{"formula": "Nb4SiC3", "sg": "P63/mmc", "xc": "DFT-r2SCAN", "average interband contribution to Im(ε) in the 800–2500 nm range": 41}
{"formula": "YV2B6", "sg": "P6/mmm", "xc": "DFT-r2SCAN", "DOS(E_F) [per eV per atom]": 0.27}